We ran optB88-vdW//rev-vdW-DF2 on cyclo[CH2CHCHCHCHCHCHCH] adsorbed on Al-terminated θ-CuAl2(001) (remark: the same calculation in rev-vdW-DF2 missed its lab check) and found that its formation energy (against CH4(g) and H2(g)) is 7.85 eV.
When molecular O2 trapped interstitially in an amorphous In/Ga/Zn oxide, In:Ga:Zn = 3:1:1 (site adjoining a void, optimized at q = 0 to O2 of spin multiplicity 3, one O with no M–O bond, the other with a 2.61 Å bond to In, εF at the CBM, chemical potential set by O2 gas) is calculated with HSE06 hybrid DFT (remark: a learned potential made the glass; not checked against measurements, and a related check on crystals missed; without dispersion; one site in one model), the formation energy (charge 0) is 1.27 eV, the formation energy (charge -1) is 0.88 eV and the formation energy (charge -2) is 1.02 eV.
When F on O's site in amorphous In-Ga oxide (In:Ga = 1:5) (at an O site originally bonded to Ga at 1.85 Å, Ga at 1.87 Å, Ga at 1.95 Å, Fermi level at the conduction band minimum, against ½F2 and ½O2) is calculated with HISS (remark: a learned potential made the glass; not checked against measurements; one site in one model; may include the glass's own relaxation), the formation energy (charge +1) is 0.16 eV.
We ran HISS on V_Si near the SiO2/Si0.75Ge0.25(001) interface (Si0.75Ge0.25 pseudomorphic to Si) (2.0 Å into the Si0.75Ge0.25 from interface 2, at a site bonded to 4 Si, Fermi level at the VBM of Si0.75Ge0.25, against Si) (remark: one site in one model; a nearby site is lower; a lower state of another sort isn't counted; includes a wider rearrangement of the stack; the carrier is trapped on other atoms nearby; not converged with the cell's size; not checked against measurements) and found that its formation energy (charge +1) is 3.79 eV.
When the N_O defect in a-In-Ga-Zn-O with a cation ratio of In:Ga:Zn = 4:2:3 (O site with O–In bonds of 2.05, 2.10 and 2.11 Å before defect formation, εF at the CBM, μ = ½E(N2) and ½E(O2)) is calculated with DD-PBE0 (remark: a learned potential made the glass; not checked against measurements, and a related check on crystals missed; one site in one model), the formation energy (charge +1) is 6.00 eV and the formation energy (charge -1) is 4.01 eV.
We ran rev-vdW-DF2 on SiHCH3 adsorbed at the Ru/Si-terminated (110) face of CsCl-type RuSi (remark: this method missed its lab check) and found that its formation energy (against CH4(g), SiH4(g) and H2(g)) is -0.71 eV.
When the N_O defect in a-In-Ga-Zn-O with a cation ratio of In:Ga:Zn = 2:1:2 (O site coordinated by one Zn (1.88 Å), one Ga (2.07 Å) and two In (2.16, 2.34 Å) in the pristine host, Fermi level at CBM, relative to ½N2 and ½O2) is calculated with DD-PBE0 (remark: a learned potential made the glass; not checked against measurements, and a related check on crystals missed; one site in one model), the formation energy (charge +1) is 5.74 eV and the formation energy (charge -1) is 3.60 eV.
When amorphous indium gallium zinc oxide (In:Ga:Zn = 2:2:1 in atomic ratio) with interstitial hydrogen (site average, EF at the conduction-band edge, referenced to ½H2) is calculated with HISS (remark: a learned potential made the glass; not checked against measurements), the formation energy (charge +1) is -0.36 eV and the formation energy (charge -1, counting only the hydride at -1) is 0.83 eV.